| Formula | Space group | Case | Method | Remark | Formation energy [eV] |
|---|---|---|---|---|---|
| Al4Ta2C5 | C2/m | neutral C vacancy (next to 3 Al and 3 Ta), 33-atom cell, from the pure elements | PBEsol | - | 1.03 |
| F₆NaPdTl₂ | I4/mmm | Pdᵢ⁰, 30-atom simulation cell, with respect to the elemental phases | HSE06 | doubtful: it includes the strain energy of another functional's geometry | 0.66 |
| Hg2ZnSe3 | P3m1 | neutral Hg vacancy (site 1 of 2), 24-atom cell, from the pure elements | PBEsol | - | 1.83 |
| In₃Rh₂Ti₃ | P6̄2m | Rh_Ti⁰, 24-atom simulation cell, with respect to the elemental phases | r²SCAN+SOC | - | 1.08 |
| Al₃Ga₃In₂Sb₈ | P1 | In_Al⁰ (site 2 of 3), 32-atom simulation cell, with respect to the elemental phases | PBEsol | - | 0.17 |
| Ge₈SSe₆Te | P1 | v_Se⁰ (site 1 of 6), 32-atom simulation cell, with respect to the elemental phases | vdW-DF3-opt1 | doubtful: it includes the strain energy of another functional's geometry | 2.24 |
| C₂HfTi | P4/nmm | Cᵢ⁰, 32-atom simulation cell, with respect to the elemental phases | PET-MAD-S 1.6 (machine-learned potential) | - | 2.45 |
| C₃GeSi₃Sn | C2 | v_C⁰ (site 4 of 4), 32-atom simulation cell, with respect to the elemental phases | PBEsol | - | 2.17 |
| S₃SeSn₄Te₄ | P3m1 | v_Sn⁰ (site 1 of 4), 36-atom simulation cell, with respect to the elemental phases | PET-OMat-S (machine-learned potential) | doubtful: it includes the strain energy of another functional's geometry | 0.94 |
| K₂S₄SrZn₂ | C2/m | v_K⁰, 27-atom simulation cell, with respect to the elemental phases | r²SCAN+rVV10 | - | 3.72 |
| Cd₆S₅Se | R3 | Se_S⁰ (site 1 of 3), 24-atom simulation cell, with respect to the elemental phases | PBEsol | - | 0.18 |
| UCaO4 | R-3m | neutral U vacancy, 24-atom cell, from the pure elements | PBEsol | - | 21.95 |
| Na2ScAgF6 | R3 | neutral Ag-on-Na antisite (site 1 of 2), 30-atom cell, from the pure elements | PBEsol | - | 4.02 |
| AlTi₂Zn | P4/mmm | Cᵢ⁰, 32-atom simulation cell, with respect to the elemental phases | HSE06 | doubtful: it includes the strain energy of another functional's geometry | -0.96 |
| Al₂CuPd | P4/mmm | v_Cu⁰, 32-atom simulation cell, with respect to the elemental phases | r2SCAN | - | 0.49 |
| O₁₂V₆W | R3̄ | W_V⁰, 38-atom simulation cell, with respect to the elemental phases | r2SCAN | - | 2.79 |